Computed values

When the pre-reactive complex of the abstraction MoBr₄ + SiCl₃ → MoBr₃ + SiBrCl₃ in the gas phase (quartet) is calculated with PBE0-D3(BJ)//ωB97X-D3(BJ) (remark: not checked against measurements), the H − H(separated reactants) at 298 K is -58.0 kJ mol⁻¹.
When the encounter complex for gas-phase conversion of SnCl₂ and Ga(CH₃)₃ into Sn(CH₃)Cl and Ga(CH₃)₂Cl by ligand exchange (singlet) is calculated with ωB97M-V//ωB97X-D3(BJ) (remark: not checked against measurements), the H − H(separated reactants) at 298 K is -12.8 kJ mol⁻¹.
When the reactant-side complex (gas-phase insertion, CuCl + SiHCl → Cu(SiHCl₂)) (singlet) is calculated with PBE0-D3(BJ)//ωB97X-D3(BJ) (remark: not checked against measurements), the H − H(separated reactants) at 298 K is -182.6 kJ mol⁻¹.
We ran r2SCAN-D4//ωB97X-D3(BJ) on a ligand-exchange intermediate for Ga(C₂H₅)₂(CH₃)(g) + Al(CH₃)₃(g) → Ga(C₂H₅)(CH₃)₂(g) + Al(C₂H₅)(CH₃)₂(g) (singlet, with both the old and the new bonds) (remark: not checked against measurements) and found that its H − H(separated reactants) at 298 K is -69.3 kJ mol⁻¹.